| crystal | space group | theory | result |
|---|---|---|---|
| GdCdSn2 | P4/mmm, #123 | DFT-r2SCAN | Gd-site Vzz -1.74 ×10²¹ V/m²; EFG asymmetry parameter η at the Gd site 0.00; size of the Gd NMR quadrupolar coupling CQ 53.3 MHz; highest-frequency Gd NQR line 26.6 MHz; Cd-site Vzz 3.62 ×10²¹ V/m²; EFG asymmetry parameter η at the Cd site 0.00 |
| Ta6MnFe5 | Immm, #71 | DFT-r2SCAN | magnitude of the Ta spin magnetic moment with spin-orbit coupling 0.25 Bohr magnetons; magnitude of the Fe spin magnetic moment with spin-orbit coupling 1.57 Bohr magnetons; net spin moment with SOC 5.02 μB per formula unit |
| C4H4N6S2 | C2/c | r2SCAN+rVV10 shifted to the HSE06 gap | E_onset (direct absorption, α = 1/μm) 4.77 eV; calculated offset of the absorption onset above the band gap 0.05 eV; E_onset (direct absorption, α = 10/μm) 4.99 eV; direct-transition absorption coefficient α(589 nm) 0.00 per μm; η_max of an ideal 0.5 μm thick solar cell (direct transitions only) 0.0 % |
| Y4AuN3 | P6_3/mmc, #194 | DFT-r2SCAN | formation energy per atom -1.60 eV per atom |